According to r²SCAN, a Si vacancy with added H near the interface of SiO2 on the polar faces of 4H-SiC (depth 3.2 Å in the 4H-SiC, SiO2 on Si-face (0001), interface 1) (remark: one site in one model; the defect moves or rebonds away from this site; not checked against measurements) has a binding energy (positive if bound) relative to interstitial H 7.0 Å into the 4H-SiC (Fermi level at the VBM of 4H-SiC) of 1.28 eV.